Relaxed structures from a DFT study of these cases:
- solid Sn(C16H36N3O)2 (C16H36N3O has SMILES CC(C)(C)NCC([O-])(CNC(C)(C)C)CNC(C)(C)C); molecular crystal
- gaseous Sn(C16H36N3O)2 (C16H36N3O has SMILES CC(C)(C)NCC([O-])(CNC(C)(C)C)CNC(C)(C)C)

They can include metastable forms, forms that only their symmetry keeps from distorting, and reference structures, such as a clean host or a free molecule. Many lattices were held, and may come from another functional.

The crystal (Sn(C16H36N3O)2), relaxed in rev-vdW-DF2 with the lattice free:
{"group": "P2_1/c", "cell": {"a": 10.776, "b": 15.479, "c": 23.38, "beta": 91.22}, "sites": [["C", "4e", 0.0527, 0.1013, 0.0469], ["C", "4e", 0.065, 0.1107, 0.5883], ["C", "4e", 0.0781, 0.0716, 0.1517], ["C", "4e", 0.1044, 0.0912, 0.3359], ["C", "4e", 0.1174, 0.1393, 0.6919], ["C", "4e", 0.1448, 0.0731, 0.0944], ["C", "4e", 0.155, 0.703, 0.2446], ["C", "4e", 0.1651, 0.2233, 0.3914], ["C", "4e", 0.1705, 0.1155, 0.6336], ["C", "4e", 0.1947, 0.5178, 0.5813], ["C", "4e", 0.2132, 0.1379, 0.3669], ["C", "4e", 0.2239, 0.6939, 0.822], ["C", "4e", 0.2318, 0.7334, 0.5145], ["C", "4e", 0.2376, 0.6061, 0.0029], ["C", "4e", 0.2377, 0.0285, 0.638], ["C", "4e", 0.2588, 0.7355, 0.7649], ["C", "4e", 0.2641, 0.0808, 0.4155], ["C", "4e", 0.2778, 0.6651, 0.7199], ["C", "4e", 0.2802, 0.0492, 0.8221], ["C", "4e", 0.2959, 0.536, 0.4129], ["C", "4e", 0.3138, 0.6854, 0.021], ["C", "4e", 0.3184, 0.1855, 0.564], ["C", "4e", 0.3299, 0.1508, 0.0538], ["C", "4e", 0.3585, 0.6764, 0.0832], ["C", "4e", 0.3701, 0.0053, 0.8648], ["C", "4e", 0.3727, 0.089, 0.2981], ["C", "4e", 0.4058, 0.2354, 0.0601], ["C", "4e", 0.4349, 0.6696, 0.2298], ["C", "4e", 0.4467, 0.1239, 0.2471], ["C", "4e", 0.4595, 0.0733, 0.8905], ["C", "4e", 0.4799, 0.0452, 0.2094], ["C", "4e", 0.4877, 0.2441, 0.007], ["H", "4e", 0.0028, 0.0233, 0.151], ["H", "4e", 0.0062, 0.564, 0.8987], ["H", "4e", 0.0185, 0.1671, 0.0553], ["H", "4e", 0.02, 0.1742, 0.5827], ["H", "4e", 0.0256, 0.0836, 0.3648], ["H", "4e", 0.0274, 0.5571, 0.4552], ["H", "4e", 0.0378, 0.1355, 0.1608], ["H", "4e", 0.0513, 0.0897, 0.706], ["H", "4e", 0.0672, 0.7386, 0.2385], ["H", "4e", 0.0693, 0.2021, 0.6897], ["H", "4e", 0.0723, 0.1286, 0.2983], ["H", "4e", 0.0914, 0.2116, 0.4225], ["H", "4e", 0.0952, 0.101, 0.0044], ["H", "4e", 0.0995, 0.0897, 0.5465], ["H", "4e", 0.1181, 0.5649, 0.5773], ["H", "4e", 0.1259, 0.2355, 0.8569], ["H", "4e", 0.1312, 0.0263, 0.3213], ["H", "4e", 0.136, 0.6582, 0.8175], ["H", "4e", 0.1401, 0.6512, 0.2761], ["H", "4e", 0.1435, 0.0556, 0.1871], ["H", "4e", 0.149, 0.7382, 0.5413], ["H", "4e", 0.1541, 0.5992, 0.0291], ["H", "4e", 0.171, 0.5229, 0.1483], ["H", "4e", 0.177, 0.6728, 0.2033], ["H", "4e", 0.1912, 0.0682, 0.4468], ["H", "4e", 0.1922, 0.1444, 0.7246], ["H", "4e", 0.1924, 0.6264, 0.7148], ["H", "4e", 0.2001, 0.7254, 0.4696], ["H", "4e", 0.2069, 0.6118, 0.9578], ["H", "4e", 0.2134, 0.7436, 0.8555], ["H", "4e", 0.2159, 0.2456, 0.6228], ["H", "4e", 0.2201, 0.0008, 0.8007], ["H", "4e", 0.2212, 0.0961, 0.8444], ["H", "4e", 0.2293, 0.5838, 0.3954], ["H", "4e", 0.2415, 0.241, 0.9127], ["H", "4e", 0.2439, 0.0137, 0.9363], ["H", "4e", 0.2451, 0.5187, 0.5408], ["H", "4e", 0.2493, 0.1884, 0.5283], ["H", "4e", 0.2586, 0.5399, 0.6157], ["H", "4e", 0.2762, 0.1541, 0.013], ["H", "4e", 0.2787, 0.669, 0.1115], ["H", "4e", 0.2813, 0.0111, 0.5975], ["H", "4e", 0.2816, 0.2014, 0.2968], ["H", "4e", 0.2821, 0.6745, 0.5275], ["H", "4e", 0.2921, 0.1313, 0.139], ["H", "4e", 0.2945, 0.5473, 0.0071], ["H", "4e", 0.2955, 0.0178, 0.3994], ["H", "4e", 0.2964, 0.6482, 0.8367], ["H", "4e", 0.299, 0.6927, 0.6778], ["H", "4e", 0.3042, 0.0416, 0.2803], ["H", "4e", 0.3103, 0.0299, 0.6719], ["H", "4e", 0.3304, 0.0851, 0.7891], ["H", "4e", 0.3434, 0.112, 0.4377], ["H", "4e", 0.3539, 0.6213, 0.733], ["H", "4e", 0.3581, 0.5696, 0.4437], ["H", "4e", 0.3608, 0.6696, 0.3078], ["H", "4e", 0.3722, 0.6208, 0.2102], ["H", "4e", 0.3743, 0.1264, 0.5587], ["H", "4e", 0.3905, 0.0177, 0.1931], ["H", "4e", 0.3924, 0.6929, 0.9417], ["H", "4e", 0.3974, 0.0967, 0.0495], ["H", "4e", 0.4075, 0.1258, 0.9109], ["H", "4e", 0.4115, 0.7336, 0.0975], ["H", "4e", 0.4194, 0.6195, 0.0885], ["H", "4e", 0.4291, 0.2421, 0.4687], ["H", "4e", 0.436, 0.0529, 0.3273], ["H", "4e", 0.4623, 0.7153, 0.1961], ["H", "4e", 0.4685, 0.6799, 0.4999], ["H", "4e", 0.4754, 0.6078, 0.3653], ["H", "4e", 0.4771, 0.0044, 0.7624], ["H", "4e", 0.4781, 0.544, 0.5769], ["H", "4e", 0.4833, 0.6027, 0.6428], ["N", "4e", 0.244, 0.1385, 0.1006], ["N", "4e", 0.2596, 0.1857, 0.6203], ["N", "4e", 0.3148, 0.1604, 0.3282], ["N", "4e", 0.3762, 0.7166, 0.2769], ["N", "4e", 0.4225, 0.6868, 0.9836], ["N", "4e", 0.4342, 0.5662, 0.336], ["O", "4e", 0.3689, 0.1823, 0.2156], ["O", "4e", 0.4863, 0.2304, 0.109], ["Sn", "4e", 0.4458, 0.2018, 0.6846]]}

A free molecule (32 C, 72 H, 6 N, 2 O and 1 Sn atoms), relaxed in rev-vdW-DF2:
113
pbc="F F F"
H 1.276 -2.278 -2.482
H 0.566 0.091 1.634
H -3.011 1.26 1.525
H 1.279 0.992 -0.617
H 1.294 -4.694 -4.125
H 2.509 -4.127 -5.314
H 1.237 -3.019 -4.737
H 3.047 -1.358 -4.055
H 4.307 -2.493 -4.611
H 4.359 -1.854 -2.955
H 4.405 -4.253 -2.045
H 4.311 -4.915 -3.691
H 3.093 -5.387 -2.47
H 3.631 0.46 2.777
H 3.084 1.171 4.313
H 2.403 1.756 2.772
H 1.34 -2.173 4.257
H 3.026 -1.849 3.766
H 2.378 -1.096 5.236
H 0.007 1.267 3.526
H 0.693 0.802 5.109
H -0.384 -0.322 4.229
H -3.457 4.809 2.568
H -5.05 4.481 3.284
H -4.829 4.369 1.513
H -5.826 2.035 1.625
H -5.958 2.103 3.411
H -5.056 0.779 2.631
H -3.031 1.367 4.064
H -3.942 2.707 4.813
H -2.367 3.023 4.053
H 1.588 3.891 -2.643
H 3.231 4.387 -2.143
H 1.849 4.709 -1.078
H 3.263 0.652 -1.723
H 4.137 2.033 -2.445
H 2.518 1.575 -3.052
H 2.96 3.407 0.858
H 4.377 3.207 -0.198
H 3.617 1.777 0.548
H -2.747 -3.637 -0.28
H -1.6 -4.924 0.183
H -3.179 -4.814 0.99
H -2.453 -1.664 2.924
H -3.653 -2.968 2.701
H -3.344 -1.802 1.384
H -0.406 -4.824 2.442
H -1.98 -4.746 3.264
H -0.757 -3.485 3.571
H -3.362 0.052 -3.09
H -3.443 0.929 -4.642
H -3.724 1.8 -3.119
H -1.887 3.478 -3.707
H -1.617 2.635 -5.248
H -0.253 2.893 -4.128
H 0.248 0.37 -4.14
H -1.085 0.188 -5.314
H -1.07 -0.788 -3.819
H 3.296 -1.788 -1.08
H 2.962 -3.398 -0.382
H 2.738 -1.928 1.645
H 2.781 -0.425 0.691
H -1.293 2.963 2.185
H -2.043 3.937 0.889
H 0.312 3.718 0.037
H 0.752 2.499 1.258
H 0.16 -3.635 -0.41
H 1.002 -3.658 1.167
H -2.829 2.069 -1.062
H -1.609 3.301 -1.503
H -0.368 -1.766 1.797
H -0.133 1.472 -2.074
O 0.71 -0.961 -0.861
O -1.109 0.727 0.641
N 1.908 -3.028 -2.171
N 1.144 -0.638 2.084
N -3.202 2.268 1.458
N 1.184 2.004 -0.8
C 1.912 -3.838 -4.435
C 3.684 -2.205 -3.75
C 3.709 -4.554 -2.843
C 2.753 0.86 3.309
C 2.123 -1.4 4.209
C 0.416 0.427 4.112
C -4.354 4.176 2.487
C -5.292 1.855 2.571
C -3.293 2.434 3.965
C 2.273 3.979 -1.785
C 3.144 1.662 -2.149
C 3.414 2.758 0.091
C -2.354 -4.221 0.567
C -2.872 -2.379 2.196
C -1.191 -4.137 2.796
C -3.127 1.004 -3.59
C -1.329 2.659 -4.185
C -0.837 0.203 -4.241
C 2.502 -2.555 -0.93
C 2.1 -1.191 1.127
C -1.908 2.904 1.258
C 0.354 2.631 0.226
C 1.403 -1.908 -0.056
C -1.097 2.088 0.225
C 2.814 -3.389 -3.279
C 1.63 -0.189 3.404
C -4.007 2.689 2.621
C 2.491 2.607 -1.132
C 0.451 -3.014 0.452
C -1.747 2.253 -1.168
C -1.773 -3.299 1.645
C -1.626 1.304 -3.519
N -0.741 -2.4 1.06
N -1.157 1.286 -2.107
Sn -1.395 -0.819 -0.769

A free molecule (32 C, 72 H, 6 N, 2 O and 1 Sn atoms), relaxed in rev-vdW-DF2:
113
pbc="F F F"
H -1.409 1.304 -3.045
H 0.727 0.966 1.237
H 2.241 -2.483 1.33
H -1.607 0.28 0.576
H -2.131 4.917 -3.59
H -2.892 4.609 -5.167
H -1.135 4.347 -4.959
H -3.24 2.228 -6.006
H -2.571 0.865 -5.073
H -1.466 2.004 -5.887
H -4.559 3.011 -3.994
H -3.756 3.3 -2.436
H -3.922 1.635 -3.053
H 1.577 4.634 1.674
H 3.045 3.65 1.422
H 2.625 4.248 3.053
H 1.821 0.581 3.218
H 3.228 1.337 2.431
H 2.692 1.908 4.039
H -0.466 3.576 2.846
H 0.582 3.316 4.26
H -0.317 1.946 3.556
H 1.663 -4.253 4.556
H 3.229 -5.088 4.471
H 1.941 -5.489 3.297
H 3.623 -5.062 1.441
H 4.888 -4.564 2.609
H 4.406 -3.466 1.29
H 3.936 -1.656 3.022
H 4.395 -2.779 4.332
H 2.816 -1.967 4.374
H -4.439 -1.674 1.452
H -5.295 -0.464 2.45
H -3.904 -1.337 3.121
H -3.374 1.62 -0.017
H -4.99 1.349 0.697
H -4.242 0.099 -0.342
H -2.676 0.877 3.63
H -4.136 1.722 3.067
H -2.55 2.118 2.355
H 3.044 -0.381 -3.386
H 3.253 1.342 -3.804
H 4.679 0.325 -3.503
H 4.15 -0.06 0.207
H 5.289 -0.407 -1.124
H 3.701 -1.22 -1.071
H 4.028 3.007 -2.024
H 5.475 2.016 -1.738
H 4.402 2.432 -0.376
H -2.942 -4.545 -0.213
H -3.767 -4.437 -1.784
H -3.925 -3.107 -0.607
H -3.101 -1.427 -2.37
H -3.035 -2.789 -3.524
H -1.596 -1.763 -3.267
H -0.133 -3.745 -2.614
H -1.527 -4.792 -2.995
H -0.72 -4.932 -1.418
H -1.882 3.125 -1.385
H -0.501 3.935 -2.178
H 0.352 3.711 0.177
H -0.985 2.643 0.67
H 0.929 -1.775 3.348
H 0.063 -3.314 3.081
H -1.805 -1.651 2.818
H -0.7 -0.256 2.802
H 1.24 1.847 -2.909
H 1.819 3.069 -1.738
H 0.033 -3.651 0.286
H -1.529 -3.48 1.141
H 2.21 1.243 -0.2
H -1.973 -1.579 -0.288
O -0.575 0.751 -1.131
O 0.765 -1.021 0.738
N -1.248 2.294 -3.273
N 1.014 1.95 1.104
N 1.867 -3.171 1.997
N -2.124 -0.377 1.183
C -2.117 4.254 -4.47
C -2.418 1.924 -5.34
C -3.731 2.681 -3.346
C 2.212 3.849 2.114
C 2.347 1.537 3.062
C 0.235 2.868 3.315
C 2.411 -4.671 3.864
C 4.033 -4.214 2.01
C 3.557 -2.433 3.706
C -4.306 -0.88 2.204
C -4.04 0.862 0.428
C -3.173 1.297 2.741
C 3.643 0.52 -3.184
C 4.226 -0.272 -0.872
C 4.424 2.16 -1.444
C -3.228 -3.854 -1.021
C -2.46 -2.232 -2.769
C -1.034 -4.219 -2.195
C -0.972 2.95 -2.003
C 0.05 2.652 0.26
C 0.69 -2.55 2.585
C -1.22 -0.994 2.151
C -0.021 2.061 -1.17
C -0.125 -1.854 1.471
C -2.378 2.795 -4.079
C 1.424 2.56 2.386
C 2.948 -3.603 2.904
C -3.386 0.222 1.66
C 1.375 2.058 -1.836
C -0.757 -2.933 0.562
C 3.617 0.873 -1.693
C -2 -3.166 -1.641
N 2.214 1.019 -1.217
N -1.311 -2.299 -0.645
Sn 0.664 -0.942 -1.37
